Formula & Space group & System & Functional & Remark & Effective mass of electrons [m_0] \\
\hline
Li$_5$PSe & P4/mmm & lattice fixed to that of Li$_5$PS & MS2 & - & 0.47 \\
CdSc$_2$S$_4$ & R$\bar{3}$m & - & r²SCAN+D3(BJ) & - & 0.87 \\
Ba2AsTaO6 & Fm-3m & - & v2-sregTM & - & 0.69 \\
9R-BaGeO$_3$ & - & - & TPSS & - & 0.32 \\
BaAl$_2$ZrO$_6$ & R32 & - & DFT-HSE06 & doubtful: two programs disagree under PBEsol & 0.91 \\
CsNaBr$_2$ & P4/nmm & -0.75% (001) biaxial strain & DFT-r2SCAN & - & 0.37 \\
Mg$_2$TaN$_3$ & C2/c & -1.5% uniaxial strain parallel to [010] & mBEEF & - & 0.64 \\
CB$_4$Cl$_6$O & R3m & under an applied pressure of 1.5 GPa & rVV10 & doubtful: two programs disagree under rVV10 & 2.69 \\
BiNbO$_4$ & Cmc2$_1$ & uniaxial [010] strain of +2%, laterally clamped & DFT-PBEsol & - & 0.84 \\
COS & R3m & -1% (10$\bar{1}$0) biaxial strain & r²SCAN+D3(BJ) & - & 1.59 \\
SrZnC$_2$O$_6$ & R$\bar{3}$ & - & DFT-r2SCAN & - & 0.93 \\
BaCrO4 & I41/a & -1.5% uniaxial strain along [100] & DFT-PBEsol & - & 2.94 \\